Simulation summary

We ran r²SCAN on tetragonal CaTiO3 [I4/mcm] (+0.75% uniaxial strain along [110]) (remark: without LO-TO splitting) and found that its highest-frequency Γ mode without LO–TO splitting is 841 cm^-1. When Zr2Ni12Si7 [P-3] (-2.4% biaxial strain in the (11-20) plane) is calculated with r²SCAN, the volume is 11.9 Å^3/atom. When monoclinic C18H8N4O2 [C2/m, #12] is calculated with SG4 (remark: doubtful), the me* is 1.64 m0. When LaCr2Si2 [I4/mmm] (+0.8% uniaxial strain along [110]) is calculated with PBEsol+DMFT, the largest long-lived d-shell local moment in the paramagnetic state is 2.475 μ_B and the largest instantaneous d-electron local moment is 3.055 μ_B. When trigonal ordered HfSe0.5S0.5 [P-3m1, #164] (constrained to the Ti2SeS lattice) is calculated with r²SCAN+rVV10, the average DOS within approximately ±0.4 eV of the Fermi level is 0.369 states/eV per atom. We ran SCAN on trigonal PbSnSeTe [P3m1, #156] (remark: doubtful: it includes the strain energy of another functional's geometry) and found that its ΔEf is -0.24 eV atom⁻¹. We ran SevenNet-l3i5 (machine-learned potential) on hexagonal Pt2Si3 [P63/mmc, #194] ((10-10)-plane biaxial strain: +1%) and found that its volume is 16.3 Å^3/atom. We ran GGA-PBEsol on trigonal TaMoFe4 [P-3m1, #164] (remark: doubtful) and found that its average DOS within approximately ±0.4 eV of the Fermi level is 1.290 states/eV per atom, its electron spin polarization in an energy window around EF is 3.80 % and its highest spin magnetic moment among all atomic sites is 1.072 μ_B.